First-principles data

Within r2SCAN meta-GGA, monoclinic Al2BeN4Si [Pc, monoclinic] is found to have a net spin moment of 0.00 μB per atom. Within r2SCAN meta-GGA, YMg3Ga2 [Immm] is found to have a net spin moment of 0.00 μB per atom.